Simulation summary

r2SCAN+rVV10 predicts that the clean Cu(100) surface with adsorbed C6H5NH2 (molecular adsorption, coverage 0.99 nm⁻²) has a slab deformation energy of 0.12 eV, a ΔE_def of the adsorbate of 0.25 eV, an interaction term of the adsorption energy, with adsorbate and surface in their deformed geometries of -1.79 eV and an E_ads,nl (nonlocal dispersion part of the adsorption energy) of -0.68 eV.
PBEsol predicts that BaTiO₃ perovskite (P4mm film in (001) orientation, in-plane lattice locked to SrRuO₃, pseudocubic axes labeled so that a ≤ b) (remark: the same calculation in r2SCAN+rVV10 missed its lab check; the cell is polar, so this may be a frozen ferroelectric's response; r2SCAN+rVV10 missed a lab check of how strain shifts anatase's soft mode) has an ω_soft (E ∥ a) of 123 cm⁻¹, a b-axis soft-mode frequency of 123 cm⁻¹, a frequency of the soft mode polarized along c of 164 cm⁻¹, a fractional soft-mode contribution to ε_ion along a of 0.98, a proportion of the ionic dielectric response along b arising from the soft phonon of 0.98 and a soft-mode share of the c-axis lattice permittivity of 0.45.
r2SCAN with HSE06 band edges predicts that Pb substituting for Si in sinoite (Si₂ON₂) (remark: a charge may not be stable; a further charge may be stable; the carriers may be the host's own) has a minimum stable charge state of -4 e.
RPBE//rev-vdW-DF2 predicts that Al(CH3CH(CH2)CH3)Cl2 adsorbed on Al/Ni-terminated NiAl(110) (remark: the same calculation in rev-vdW-DF2 missed its lab check) has a chemisorption or physisorption energy (negative if bound) of -0.43 eV and an E_f (vs. Al(s), CH₄(g), HCl(g), H₂(g)) of 0.63 eV.
HSE06 (relaxed in HSE06) + transition-state theory with r2SCAN prefactors gives an O vacancy in amorphous In-Ga-Zn oxide (In:Ga:Zn = 2:1:2) (mean over sites) (remark: a learned potential made the glass; not checked against measurements) a log₁₀ Γ_v (Γ_v in s⁻¹), minimum-barrier vacancy hop, charge +2, T = 100 °C of 4.7, a log₁₀ Γ_v (Γ_v in s⁻¹), minimum-barrier vacancy hop, charge +2, T = 250 °C of 7.1 and a log₁₀ Γ_v (Γ_v in s⁻¹), minimum-barrier vacancy hop, charge +2, T = 400 °C of 8.5.
optB88-vdW//rev-vdW-DF2 gives the elementary step W(CH₃)* + O* → W(CH₂)* + OH* on W(110) (remark: the same calculation in rev-vdW-DF2 missed its lab check) a transition-state energy relative to the separately adsorbed reactants of 1.44 eV.
harmonic transition-state theory on r2SCAN+rVV10//rev-vdW-DF2 predicts that the elementary step Rh(CH₂CHCH₂)₃* + O* ⟶ Rh(CH₂CHCH₂)₂(CH₂CHCH)* + OH* on O-precovered Rh(111) at 10.2 O per nm² (A = 1.57 nm²) (remark: the same calculation in rev-vdW-DF2 missed its lab check on clean surfaces' barriers; the slab's lower magnetic state isn't used; may be too fast, as any rise to the separated fragments isn't counted) has a log10 of the forward reaction rate per site in s⁻¹ at unit coverages and 200 °C of -4.0, a log10 of the forward reaction rate per site in s⁻¹ at unit coverages and 300 °C of -1.1 and a log10 of the forward reaction rate per site in s⁻¹ at unit coverages and 400 °C of 1.0.
r²SCAN predicts that the (111) intrinsic stacking fault in AlAs [F4̄3m] (ε_zz = −3% (z ∥ plane normal), enthalpy at the corresponding fixed σ_zz, repeat distance 45 Å) (remark: not checked against measurements; a shift away from the gap comes only from the repetition) has a calculated bandgap narrowing of -0.033 eV, a valence band maximum relative to that of the perfect crystal of -0.002 eV and a CBM shift relative to the perfect crystal of 0.031 eV.
r²SCAN predicts that O interstitial in an amorphous In-Zn mixed oxide (In:Zn = 1:3 by moles of metal) (at a site where it rests at charge 0 as a peroxide ion, with O bonded to Zn at 2.06 Å, Zn at 2.06 Å, In at 2.40 Å, and O bonded to Zn at 1.96 Å, Zn at 2.16 Å, Zn at 2.24 Å) (remark: a learned potential made the glass; not checked against measurements, and a related check on crystals missed; a single hole may be bound too weakly; one site in one model; includes a lasting rearrangement of the glass; a lower form of another sort isn't counted; the holes would rather be in the valence band) has a correlation energy U of -1.65 eV.
B3LYP-D4/C-PCM with no outer waters predicts that [Fe(NH₃)₆]²⁺ in aqueous solution (octahedral geometry, quintet state) has a shortest bond length from Fe to ammonia of 2.235 Å and a longest bond length from Fe to ammonia of 2.259 Å.
rev-vdW-DF2//r2SCAN+rVV10 predicts that the reaction Ti* + 4 Hacac(g) → Ti vacancy holding 4 H + Ti(acac)4(g) at a top Ti atom (originally bonded to 5 O) on clean anatase TiO₂ (101) slab (cell area 1.55 nm²) (remark: r2SCAN+rVV10 missed its lab check on which materials etch) has an overall ΔE per removed atom of -0.51 eV.
HSE06-D3(BJ)//r2SCAN+rVV10 with a ωB97M-V cluster correction gives the etch step (*O)Si(CH3)3 + HF(g) → *OH + SiF(CH3)3(g) (HF breaking the last Si-O back bond) on (101) surface of α-cristobalite SiO₂ with a single-silanol density of 4.9 nm⁻² (in-plane cell area of 1.63 nm²) (remark: r2SCAN+rVV10 missed its lab check on barriers; a lower path may exist) an activation energy from the adsorbed state of 1.47 eV, a relative TS energy (separated reactants = 0) of 0.84 eV and a transition-state energy relative to the adsorbed products of 1.49 eV.
rev-vdW-DF2 predicts that the band of the bend of SiH bonded to Ge and two Si (mixed with the bend of SiH bonded to three Si; 2 modes per cell) at the reacting site after the step Cl* + H* → HCl(g) (at two bonded surface atoms (Si-Cl and Ge-H)) on Si(110) slab with H atoms on the remaining surface sites (simulation cell of 1.3 nm²) (remark: the product may have lower forms) has a harmonic freq. (intensity-weighted avg.) of 591 cm⁻¹.
PBEsol ΔSCF on r2SCAN+rVV10 geometries gives an As atom (in AsH; bonded to H, and to 3 Mo of the surface) of reacted AsH3 (split into AsH (on Mo) and 2 × H (on Mo)) on O-covered Mo(110) (0.50 ML, threefold sites, 2×1) (areal coverage of 0.89 per square nanometer) (remark: its lab check passed, but had no case like this; its calibration, in a metal, may not carry over; other products may be lower) an As 3d5/2 core-electron binding energy (CEBE) from E_F on a scale anchored to one measured line of 40.48 eV.
r2SCAN-D4//ωB97X-D3(BJ) predicts that the gas-phase dissociation NO2 → NO + O (remark: not checked against measurements) has a BDE at 0 K of 3.61 eV.
PBE0-D3(BJ)/SMD//B3LYP-D4 with 12 explicit outer waters gives [Ag(H₂O)₄]⁺(aq) + C₂H₈N₂(aq) ⇌ [Ag(C₂H₈N₂)(H₂O)₂]⁺(aq) + 2 H₂O (ligand, in any protonation state: ethylenediamine) (remark: the same calculation in ωB97M-V/SMD missed its lab check; the method's mean absolute error on like measurements is 2.2 log units; a structure keeps a stray imaginary mode) a common logarithm of the equilibrium binding constant at 25 °C of 5.3.